| Crystal | Case | Theory | Remark | Result |
|---|---|---|---|---|
| HCN* → CH* + N* on Ru(10-15) | - | harmonic transition-state theory on RPBE//rev-vdW-DF2 | - | log10 of the rate constant of the forward reaction in s⁻¹ at 200 °C 4.3; log10 of the rate constant of the forward reaction in s⁻¹ at 300 °C 5.8; log10 of the rate constant of the forward reaction in s⁻¹ at 400 °C 6.9; log10 of the reverse reaction rate per site in s⁻¹ at unit coverages and 300 °C 1.1; common logarithm of the reaction probability per molecule striking the surface from the gas at 300 °C 0.0 |
| CH2N adsorbed on Al-terminated Al3Ti(110) | - | rev-vdW-DF2 | this method missed its lab check | E_form (ref. CH4(g), NH3(g), H2(g)) 0.54 eV |
| Zr substituting for Al at the Σ9 (221)[1-10] symmetric tilt grain boundary in CsCl-type NiAl | areal density of 1 Zr per 0.25 nm² of interface, extension normal to the interface at 0 K, in-plane cell vectors frozen, 56-site bicrystal, minimum width 4.0 Å, interfaces 14 Å apart, strain relative to the Zr-free bicrystal length, tensile stress positive | DFT-r2SCAN | a lower structure of the boundary may exist; not fully relaxed; a rearranged structure's, as it has already given way in part | normal stress σ at a strain of 23.25% 13.6 GPa; normal stress σ at a strain of 24% 13.9 GPa |
| 4H-carborundum | Li_i defect, polytype 4H, defect charge +1, defect conc. 1E20/cm3, excl. free-carrier scattering | PBEsol (partly with r2SCAN force constants) + T-matrix and Boltzmann transport | the same calculation in r2SCAN missed its lab check on dopants that give free carriers; the defect's scattering is probably a little low | mean defect scattering rate of 2 THz phonons 0.047 ns⁻¹; mean defect scattering rate of 3 THz phonons 0.23 ns⁻¹; mean defect scattering rate of 4 THz phonons 0.71 ns⁻¹; mean defect scattering rate of 6 THz phonons 4.0 ns⁻¹; mean defect scattering rate of 8 THz phonons 25 ns⁻¹; mean defect scattering rate of 12 THz phonons 55 ns⁻¹ |